DFT results

r²SCAN+rVV10 predicts that Rb6ScS4 in No. 186 has a density of states at the Fermi energy of 0.12 per eV per atom.
r2SCAN meta-GGA gives Sr3Bi2V3O14 in No. 2 a C11 of 140 GPa, a C12 of 25.2 GPa, a C13 of 64.0 GPa, a C22 of 81.5 GPa, a C23 of 36.5 GPa and a C33 of 133 GPa.